First-principles data

When cubic Bi₁₂O₂₀Ru (space group I23) is calculated with r2SCAN, the m*_DOS,e is 2.69 m₀, the hole DOS mass is 11.30 m₀, the minimum energy separation to the next conduction band for states near the CBM is 0.00 eV, the effective electron mass mn* in the direction of lowest mass is 1.01 m₀, the maximum directional electron effective mass is 1.01 m₀ and the energy separation between the CBM and the opposite-spin conduction band edge is 0.00 eV.